GFN1-xTB (tight binding) predicts that InAl<sub>6</sub>P<sub>6</sub>As (R3m) has a volume of 22.1 Å³ per atom.
HSE06 predicts that Zr<sub>2</sub>SnS<sub>6</sub> (C2/m) (on the lattice of Zr2TiS6) has a calculated band gap of 1.46 eV.
LDA gives OsOI<sub>2</sub> (Immm) a volume of 23.1 Å³ per atom.
r2SCAN gives InMnSn (P4/nmm) a calculated band gap of 0.00 eV.
Measurements on unstrained CdS (hawleyite, F-43m) find a density of 4.87 g/cm³ (calculated from X-ray cell). r2SCAN gives zinc-blende CdS (F-43m) (+1% uniaxial strain along [110]) a density of 4.700 g/cm³, a mean distance to the nearest neighbour of 2.549 Å, a shortest distance from Cd to its first shell of neighbours of 2.549 Å, a longest distance from Cd to its first shell of neighbours of 2.551 Å and a mean transverse strain of -0.372 %.
PBEsol predicts that Ba<sub>2</sub>Y<sub>2</sub>Li<sub>3</sub>Ag (I4mm) has an energy of formation of 0.04 eV per atom.
PET-OMAD-S (machine-learned potential) gives GaAl<sub>5</sub>PAs<sub>5</sub> (P3m1) a volume of 22.4 Å³ per atom.
TASK predicts that Ag<sub>2</sub>GaInO<sub>4</sub> (P-3m1) (remark: doubtful) has a hole mass (harmonic mean over directions) of 1.246 m_e.
PBEsol+D3 gives boron tribromide (BBr<sub>3</sub>) (P6<sub>3</sub>/m) (remark: without LO-TO splitting) a top optical phonon of 790 cm⁻¹.
PBEsol gives VTaP<sub>2</sub> (P-3m1) (on the lattice of VWP2) a lowest optical phonon at the zone centre (negative if imaginary) of 217.8 cm⁻¹, a resistivity from phonons at 300 K (in the basal plane) of 24.60 μΩ cm, a resistivity from phonons at 300 K (along c) of 24.00 μΩ cm, an electron-phonon coupling constant λ of 0.267 and an electrons' mean free path at 300 K of 7.267 nm.
HSEsol predicts that BaInPdCd (R3m) has a calculated band gap of 0.00 eV.
When ZrS2 (phase not stated) is measured, the band gap is 1.68 eV (single crystal, 298 K, indirect, E perpendicular to c, optical transmission). GW (G0W0@HSE06) predicts that zirconium disulfide (ZrS<sub>2</sub>) (C2/m) has a calculated band gap of 1.94 eV.
MACE-MPA-0 (machine-learned potential) gives Hg<sub>2</sub>Pd<sub>3</sub> (C2/m) a lowest optical phonon at the zone centre (negative if imaginary) of 75.33 cm⁻¹.
PET-OMAD-S (machine-learned potential) gives Ga<sub>3</sub>AlSb<sub>4</sub> (P3m1) a volume of 28.7 Å³ per atom.
PBEsol predicts that TiNiSi<sub>4</sub> (R-3m) (+0.75% uniaxial strain along [11-20]) (remark: without LO-TO splitting) has a top optical phonon of 417 cm⁻¹.
PET-OMAD-S (machine-learned potential) gives Nb2W3C2N3 (P3m1) (remark: without LO-TO splitting) a top optical phonon of 708 cm⁻¹.